Simulation summary

B$_{4}$Ni$_{5}$Pd$_{3}$ (Cm) | r2SCAN meta-GGA | mean distance from Pd to its 3 nearest neighbours: 2.184 Å | mean distance from Ni to its 3 nearest neighbours: 2.046 Å